DFT results

orthorhombic MgGaSb (Pnma, No. 62) / r2SCAN / electrons per atom (filled shells, Ga 4s): 1.8 / band centre from the Fermi level (filled shells, Ga 4s): -5.19 eV / electrons per atom (filled shells, Ga 4p): 1.7 / electrons per atom (filled shells, Sb 5s): 1.6 / band centre from the Fermi level (filled shells, Sb 5s): -9.92 eV / electrons per atom (filled shells, Sb 5p): 4.1
triclinic FeSi₄As₄ (P1, No. 1) / r2SCAN / electrons per atom (filled shells, Fe 3d): 7.1 / band centre from the valence band top (filled shells, Fe 3d): -1.13 eV / electrons per atom (filled shells, Si 3p): 2.5 / electrons per atom (filled shells, As 4s): 1.6 / band centre from the valence band top (filled shells, As 4s): -11.07 eV / electrons per atom (filled shells, As 4p): 3.5
hexagonal MgNi₆Si₄ (P-6m2, No. 187) / r2SCAN / electrons per atom (filled shells, Ni 3d): 8.9 / band centre from the Fermi level (filled shells, Ni 3d): -2.78 eV / electrons per atom (filled shells, Si 3p): 3.2 / band centre from the Fermi level (filled shells, Si 3p): -4.66 eV
hexagonal Y₃AgIn₅ (P-62m, No. 189) / r2SCAN / electrons per atom (filled shells, Y 4d): 2.0 / band centre from the Fermi level (filled shells, Y 4d): -2.07 eV / electrons per atom (filled shells, Ag 4d): 9.7 / band centre from the Fermi level (filled shells, Ag 4d): -5.66 eV / electrons per atom (filled shells, In 5s): 1.1 / band centre from the Fermi level (filled shells, In 5s): -6.22 eV
monoclinic MgAg₄Sn (C2/m, No. 12) / r2SCAN / electrons per atom (filled shells, Ag 4d): 9.9 / band centre from the Fermi level (filled shells, Ag 4d): -5.21 eV / electrons per atom (filled shells, Sn 5s): 1.7 / band centre from the Fermi level (filled shells, Sn 5s): -7.52 eV / electrons per atom (filled shells, Sn 5p): 3.4 / band centre from the Fermi level (filled shells, Sn 5p): -3.28 eV
Gd2Zr2O7 (Fd-3m) / r2SCAN / electrons per atom (filled shells, Gd 5d): 1.1 / band centre from the valence band top (filled shells, Gd 5d): -2.59 eV / electrons per atom (filled shells, Gd 4f): 7.1 / band centre from the valence band top (filled shells, Gd 4f): -2.63 eV / electrons per atom (filled shells, Zr 4d): 1.7 / band centre from the valence band top (filled shells, Zr 4d): -3.09 eV
Nb3P (P42/n) / r2SCAN / electrons per atom (filled shells, Nb 4d): 4.3 / band centre from the Fermi level (filled shells, Nb 4d): -2.36 eV / electrons per atom (filled shells, P 3p): 3.5 / band centre from the Fermi level (filled shells, P 3p): -4.97 eV
monoclinic Ba₄LaTi₅O₁₅ (C2/m, No. 12) / r2SCAN+U / electrons per atom (filled shells, Ti 3d): 1.9 / band centre from the Fermi level (filled shells, Ti 3d): -5.54 eV / electrons per atom (filled shells, O 2p): 5.0 / band centre from the Fermi level (filled shells, O 2p): -4.82 eV
SrMg2NiF8 (Cmmm) / r2SCAN+U / electrons per atom (filled shells, Ni 3d): 8.1 / band centre from the valence band top (filled shells, Ni 3d): -1.41 eV / electrons per atom (filled shells, F 2p): 5.8 / band centre from the valence band top (filled shells, F 2p): -2.38 eV
monoclinic BaSr₆Mg₂ (C2/m, No. 12) / r2SCAN / electrons per atom (filled shells, Ba 5p): 6.0 / band centre from the Fermi level (filled shells, Ba 5p): -14.55 eV
tetragonal La₂Pt₄CuSi₃ (P-4m2, No. 115) / r2SCAN / electrons per atom (filled shells, La 5d): 2.2 / band centre from the Fermi level (filled shells, La 5d): -2.95 eV / electrons per atom (filled shells, La 4f): 0.2 / band centre from the Fermi level (filled shells, La 4f): -2.33 eV / electrons per atom (filled shells, Pt 5d): 9.0 / band centre from the Fermi level (filled shells, Pt 5d): -3.99 eV
monoclinic Ba₂CaSnS₄ (P2/m, No. 10) / r2SCAN+rVV10 / electrons per atom (filled shells, Ba 5p): 6.0 / band centre from the valence band top (filled shells, Ba 5p): -12.70 eV / electrons per atom (filled shells, Sn 5s): 1.9 / band centre from the valence band top (filled shells, Sn 5s): -5.13 eV / electrons per atom (filled shells, Sn 5p): 1.6 / electrons per atom (filled shells, S 3p): 5.2
orthorhombic Y₃MgPd₂CuAl₂ (Amm2, No. 38) / r2SCAN / electrons per atom (filled shells, Y 4d): 2.1 / band centre from the Fermi level (filled shells, Y 4d): -2.20 eV / electrons per atom (filled shells, Pd 4d): 9.3 / band centre from the Fermi level (filled shells, Pd 4d): -3.59 eV / electrons per atom (filled shells, Cu 3d): 9.7 / band centre from the Fermi level (filled shells, Cu 3d): -3.47 eV
orthorhombic Sr₂CuGe₃ (Fmmm, No. 69) / r2SCAN / electrons per atom (filled shells, Cu 3d): 9.8 / band centre from the Fermi level (filled shells, Cu 3d): -3.26 eV / electrons per atom (filled shells, Ge 4s): 1.5 / band centre from the Fermi level (filled shells, Ge 4s): -8.75 eV / electrons per atom (filled shells, Ge 4p): 3.4 / band centre from the Fermi level (filled shells, Ge 4p): -2.63 eV
monoclinic La₃Sc₇Ir₄ (C2/m, No. 12) / r2SCAN / electrons per atom (filled shells, La 5d): 2.4 / band centre from the Fermi level (filled shells, La 5d): -1.87 eV / electrons per atom (filled shells, La 4f): 0.2 / band centre from the Fermi level (filled shells, La 4f): -1.64 eV / electrons per atom (filled shells, Sc 3d): 1.8 / band centre from the Fermi level (filled shells, Sc 3d): -1.72 eV
WMnPd14 (P4/mmm) / r2SCAN / electrons per atom (filled shells, W 5d): 4.6 / band centre from the Fermi level (filled shells, W 5d): -3.54 eV / electrons per atom (filled shells, Mn 3d): 5.4 / band centre from the Fermi level (filled shells, Mn 3d): -2.97 eV / electrons per atom (filled shells, Pd 4d): 9.3 / band centre from the Fermi level (filled shells, Pd 4d): -2.76 eV
tetragonal Tm₂Pd₂Pb (P4/mbm, No. 127) / r2SCAN / electrons per atom (filled shells, Pb 6p): 2.9 / band centre from the Fermi level (filled shells, Pb 6p): -2.68 eV
rhombohedral BaFe₃(CO₃)₄ (R3, No. 146) / r2SCAN+U / electrons per atom (filled shells, Ba 5p): 5.9 / band centre from the valence band top (filled shells, Ba 5p): -11.65 eV / electrons per atom (filled shells, Fe 3d): 6.2 / band centre from the valence band top (filled shells, Fe 3d): -3.33 eV / electrons per atom (filled shells, C 2p): 1.4 / band centre from the valence band top (filled shells, C 2p): -7.55 eV
tetragonal Sr₂Au₃SnGe₄ (P-4m2, No. 115) / r2SCAN / electrons per atom (filled shells, Au 5d): 9.6 / band centre from the Fermi level (filled shells, Au 5d): -5.18 eV / electrons per atom (filled shells, Sn 5s): 1.5 / band centre from the Fermi level (filled shells, Sn 5s): -7.53 eV / electrons per atom (filled shells, Sn 5p): 2.6 / band centre from the Fermi level (filled shells, Sn 5p): -4.24 eV
CaAu11Ge (C2/m) / r2SCAN / electrons per atom (filled shells, Au 5d): 9.8 / band centre from the Fermi level (filled shells, Au 5d): -4.48 eV / electrons per atom (filled shells, Ge 4s): 1.7 / band centre from the Fermi level (filled shells, Ge 4s): -9.10 eV / electrons per atom (filled shells, Ge 4p): 3.1 / band centre from the Fermi level (filled shells, Ge 4p): -4.42 eV
rhombohedral La₃Pt₈Ga (R3m, No. 160) / r2SCAN / electrons per atom (filled shells, La 5d): 2.1 / band centre from the Fermi level (filled shells, La 5d): -3.48 eV / electrons per atom (filled shells, La 4f): 0.2 / band centre from the Fermi level (filled shells, La 4f): -2.59 eV / electrons per atom (filled shells, Pt 5d): 8.9 / band centre from the Fermi level (filled shells, Pt 5d): -3.49 eV
hexagonal Y₆IrTe₂ (P-62m, No. 189) / r2SCAN+rVV10 / electrons per atom (filled shells, Y 4d): 2.2 / band centre from the Fermi level (filled shells, Y 4d): -1.85 eV / electrons per atom (filled shells, Ir 5d): 8.0 / band centre from the Fermi level (filled shells, Ir 5d): -2.88 eV / electrons per atom (filled shells, Te 5s): 1.6 / band centre from the Fermi level (filled shells, Te 5s): -12.57 eV
YNiSi3 (Cmmm) / r2SCAN / electrons per atom (filled shells, Y 4d): 2.3 / band centre from the Fermi level (filled shells, Y 4d): -2.95 eV / electrons per atom (filled shells, Ni 3d): 8.9 / band centre from the Fermi level (filled shells, Ni 3d): -2.87 eV / electrons per atom (filled shells, Si 3p): 2.9 / band centre from the Fermi level (filled shells, Si 3p): -3.86 eV
trigonal Au₆In₂Ga (P-3m1, No. 164) / r2SCAN / electrons per atom (filled shells, Au 5d): 9.7 / band centre from the Fermi level (filled shells, Au 5d): -4.79 eV / electrons per atom (filled shells, In 5s): 1.4 / band centre from the Fermi level (filled shells, In 5s): -5.71 eV / electrons per atom (filled shells, In 5p): 2.2 / band centre from the Fermi level (filled shells, In 5p): -3.74 eV
monoclinic Hf₂CoRhAs₂ (Pm, No. 6) / r2SCAN / electrons per atom (filled shells, Hf 5d): 3.0 / band centre from the valence band top (filled shells, Hf 5d): -2.65 eV / electrons per atom (filled shells, Co 3d): 8.0 / band centre from the valence band top (filled shells, Co 3d): -1.59 eV / electrons per atom (filled shells, Rh 4d): 8.3 / band centre from the valence band top (filled shells, Rh 4d): -3.03 eV
Tm8CoIn3 (P63mc) / r2SCAN / electrons per atom (filled shells, Tm 5d): 2.0 / band centre from the Fermi level (filled shells, Tm 5d): -1.59 eV / electrons per atom (filled shells, Co 3d): 7.9 / band centre from the Fermi level (filled shells, Co 3d): -1.62 eV / electrons per atom (filled shells, In 5s): 1.1 / band centre from the Fermi level (filled shells, In 5s): -5.94 eV
tetragonal PrAlGe (I4₁md, No. 109) / r2SCAN / electrons per atom (filled shells, Pr 5d): 2.3 / band centre from the Fermi level (filled shells, Pr 5d): -2.25 eV / electrons per atom (filled shells, Al 3p): 2.0 / band centre from the Fermi level (filled shells, Al 3p): -3.64 eV / electrons per atom (filled shells, Ge 4s): 1.2 / band centre from the Fermi level (filled shells, Ge 4s): -9.73 eV
monoclinic Tl₃In₃CrBr₈ (C2/m, No. 12) / r2SCAN+U+rVV10 / electrons per atom (filled shells, Cr 3d): 4.6 / band centre from the valence band top (filled shells, Cr 3d): -1.95 eV / electrons per atom (filled shells, Br 4p): 5.4 / band centre from the valence band top (filled shells, Br 4p): -2.94 eV
monoclinic K₃TlPa₂Te₆ (C2/m, No. 12) / r2SCAN+rVV10 / electrons per atom (filled shells, K 3p): 6.0 / band centre from the valence band top (filled shells, K 3p): -14.41 eV / electrons per atom (filled shells, Tl 6s): 1.9 / band centre from the valence band top (filled shells, Tl 6s): -4.56 eV / electrons per atom (filled shells, Tl 6p): 1.2 / electrons per atom (filled shells, Pa 6d): 2.5
tetragonal YSc₂ZrSb₂ (I4mm, No. 107) / r2SCAN / electrons per atom (filled shells, Sb 5s): 1.5 / band centre from the Fermi level (filled shells, Sb 5s): -10.11 eV / electrons per atom (filled shells, Sb 5p): 3.8 / band centre from the Fermi level (filled shells, Sb 5p): -3.40 eV
orthorhombic SrAu₃Sn₃ (Pmmn, No. 59) / r2SCAN / electrons per atom (filled shells, Au 5d): 9.7 / band centre from the Fermi level (filled shells, Au 5d): -5.10 eV / electrons per atom (filled shells, Sn 5s): 1.7 / band centre from the Fermi level (filled shells, Sn 5s): -7.35 eV / electrons per atom (filled shells, Sn 5p): 2.9 / band centre from the Fermi level (filled shells, Sn 5p): -3.50 eV
orthorhombic Rb₂Zn(N₃)₄ (Pca2₁, No. 29) / r2SCAN / electrons per atom (filled shells, Rb 4p): 6.0 / band centre from the valence band top (filled shells, Rb 4p): -9.41 eV / electrons per atom (filled shells, Zn 3d): 9.9 / band centre from the valence band top (filled shells, Zn 3d): -5.03 eV / electrons per atom (filled shells, N 2p): 3.3 / band centre from the valence band top (filled shells, N 2p): -4.20 eV